Simulation summary

Formula & Symmetry & System & Theory & Remark & Result \\
\hline
Pt$_2$Cu$_5$Ge & Pbam & Ag substituting for Pt, 1/8 substitution & r²SCAN & - & a-axis lattice constant 5.283 Å; b-axis length 10.53 Å; c 3.729 Å; average distance from the dopant site to its 12 nearest neighbors 2.665 Å; per-atom volume change ΔV/V$_0$ 0.600 % \\
IrAl2 & P-62m & (10-10) surface, 6.1 Å film & r²SCAN & - & calculated band gap 0.00 eV \\
MgYAu$_2$ & P6$_3$/mmc & (10-10) facet, film thickness 4.0 Å & GGA-PBEsol & - & specific surface energy 1.47 J m⁻² \\
VNi$_2$Al & P4/mmm & - & mTASK & - & D(E) averaged from about 0.4 eV below to about 0.4 eV above E$_F$ 0.806 states/eV per atom \\
YSc$_2$AlInN$_5$ & C2/m & - & HSE & doubtful: it includes the strain energy of another functional's geometry & enthalpy of mixing ΔH$_{mix}$ from the C2/m end members YSc$_2$In$_2$N$_5$ and YSc$_2$Al$_2$N$_5$ 14.60 meV per atom \\
ZrTaC2 & R-3m & neutral Ta vacancy, 32-atom cell & r²SCAN & - & mean radial displacement of the defect's first coordination shell (positive outward) 0.080 Å; largest displacement magnitude among host-lattice atoms 0.086 Å \\
ZrPd12Bi3 & P4/mmm & neutral Pd vacancy (site 3 of 5), 32-atom cell, from the pure elements & SOGGA & doubtful: it includes the strain energy of another functional's geometry & E$_{form}$ 1.17 eV \\
La$_2$PdGa$_{10}$ & I4/mmm & (101) facet, film thickness 4.3 Å & HSE & - & calculated band gap 0.00 eV \\